With PET-OMat-S (machine-learned potential), we obtain for the (001) facet of orthorhombic C3 Ti2 V1 in Immm (18.0 Å slab) a specific surface energy of 3.20 J m⁻².

Calculations on the (0001) facet of alpha-quartz SiO2 (9.1 Å slab) with DFT-PBE (remark: doubtful: it includes the strain energy of another functional's geometry) yield a specific surface energy of 2.23 J m⁻². Experimentally, SiO2 (quartz, P3121) has a mean surface energy of 0.78 J/m² (powder).